Simulation summary

## amorphous InGaZnO4 of low density (4.75 g/cm³), O atom (bonded to 2 In and 1 Zn; 3.91 Å from the defect) at an O vacancy (charge 0; the missing O was bonded to 2 In and 1 Ga; nearest metals Ga at 1.4 Å, In at 1.7 Å, In at 2.3 Å, Ga at 3.3 Å and Zn at 3.8 Å)
LAK on r2SCAN geometries results
remark: such values missed their lab check; a learned potential made the glass
quadrupole coupling C_Q of ¹⁷O: 3.85 MHz

## amorphous indium zinc oxide with an atomic In:Zn ratio of 1:2, O atom (bonded to 5 Zn at 2.02 to 2.26 Å), pristine, quenched model 2
HSE06 on r2SCAN geometries results
remark: such values missed their lab check; a learned potential made the glass
quadrupole coupling C_Q of ¹⁷O: 2.08 MHz

## amorphous InGaZnO_x (In/Ga/Zn molar ratio 1/3/2), O atom (neighbours Ga at 1.85 Å (which has 4 O), Ga at 1.90 Å (4 O), Zn at 2.19 Å (5 O), Ga at 2.26 Å (5 O); 3.11 Å from the defect) at an O vacancy holding one H (charge -1; as H on metal; the missing O was bonded to 1 Ga and 3 Zn; nearest metals Ga at 1.6 Å, Zn at 1.6 Å, Ga at 2.0 Å, Ga at 3.2 Å and Ga at 3.3 Å)
DFT-r2SCAN results
remark: such values missed their lab check; a learned potential made the glass; it may ionize in a larger cell; metals trap two of the electrons, and in HSE06 such forms are almost never as stable as charge +1
quadrupole coupling C_Q of ¹⁷O: 4.40 MHz
field-gradient asymmetry η: 0.74

## amorphous InGaZnO_x (In/Ga/Zn molar ratio 2/1/1), O atom (bonded to 3 In and 1 Zn; 4.00 Å from the defect) at interstitial H (charge +1; as a hydroxyl; nearest metals Zn at 2.4 Å, Ga at 2.5 Å, In at 2.6 Å, In at 2.7 Å and In at 2.7 Å)
DFT-r2SCAN results
remark: such values missed their lab check; a learned potential made the glass
quadrupole coupling C_Q of ¹⁷O: 1.93 MHz
field-gradient asymmetry η: 0.87

## amorphous InGaZnO_x (In/Ga/Zn molar ratio 4/1/1), O atom (bonded to 4 In at 2.13 to 2.28 Å) (the higher in coupling of 2 such), pristine, quenched model 2
r2SCAN with semicore states results
remark: such values missed their lab check; a learned potential made the glass
quadrupole coupling C_Q of ¹⁷O: 1.46 MHz

## amorphous InGaZnO_x (In/Ga/Zn molar ratio 5/1/3), O atom (bonded to 2 In and 2 Zn; 3.46 Å from the defect) at an O vacancy (charge 0; the missing O was bonded to 2 In and 2 Zn; nearest metals Zn at 1.7 Å, Zn at 1.8 Å, In at 2.4 Å, In at 2.7 Å and Zn at 2.7 Å)
HSE06 on r2SCAN geometries results
remark: such values missed their lab check; a learned potential made the glass; the sign means little, as η is near 1
quadrupole coupling C_Q of ¹⁷O: 1.56 MHz

## amorphous InGaZnO_x (In/Ga/Zn molar ratio 2/2/1), O atom (bonded to 3 In and 1 Zn; to 3 In without the defect; 3.15 Å from the defect) at interstitial H (charge -1; as a hydroxyl; nearest metals Zn at 2.6 Å, In at 2.7 Å, In at 2.8 Å, In at 3.0 Å and Ga at 3.2 Å)
HSE06 on r2SCAN geometries results
remark: such values missed their lab check; a learned potential made the glass; metals trap two of the electrons, and in HSE06 such forms are almost never as stable as charge +1; includes a lasting rearrangement of the glass
quadrupole coupling C_Q of ¹⁷O: -3.01 MHz

## amorphous indium zinc oxide with an atomic In:Zn ratio of 1:3, O atom (neighbours Zn at 1.94 Å (which has 3 O), Zn at 1.95 Å (4 O), In at 2.10 Å (6 O), Zn at 2.16 Å (4 O); 2.48 Å from the defect) at interstitial H (charge -1; as H on metal; nearest metals Zn at 1.7 Å, Zn at 1.8 Å, Zn at 2.5 Å, Zn at 2.6 Å and Zn at 3.0 Å)
DFT-r2SCAN results
remark: such values missed their lab check; a learned potential made the glass; usually not the lowest form at this charge; includes a lasting rearrangement of the glass
quadrupole coupling C_Q of ¹⁷O: 2.79 MHz
field-gradient asymmetry η: 0.22